DFT results

At the hybrid DFT (HSE06) level, Nb on Hf's site next to Sn on Hf's site in monoclinic HfO2 in P21/c (charge 0, spin 1/2, about C1 symmetry, nucleus: O with 3 Hf at 2.14 to 2.25 Å and 1 Sn at 2.21 Å, 4.0 Å from the atom with the most spin) shows a p-orbital spin population in the atom's PAW sphere of 0.003 electrons.

According to hybrid DFT (HSE06), Ni replacing Al in alpha-Al2O3 (charge 0, spin 1/2, about C1 symmetry, nucleus: O with 3 Al at 1.85 to 1.96 Å and 1 Ni at 1.98 Å, 1.98 Å from the atom with the most spin) has a p-orbital spin population in the atom's PAW sphere of 0.034 electrons.

At the hybrid DFT (HSE06) level, the complex formed by Ta replacing Zr and a native O interstitial in monoclinic ZrO2 (charge 0, spin 1/2, about C1 symmetry, nucleus: O with 1 O at 2.03 Å and 3 Zr at 2.10 to 2.21 Å, 2.03 Å from the atom with the most spin) (remark: this charge is never the stable one) shows a p-orbital spin population in the atom's PAW sphere of 0.351 electrons.

According to hybrid DFT (HSE06), Ge on Al's site next to a vacancy of Al in wurtzite AlN in P63mc (charge -1, spin 1/2, about Cs symmetry, nucleus: N with 3 Al at 1.87 Å, with the most spin) has a p-orbital spin population in the atom's PAW sphere of 0.503 electrons.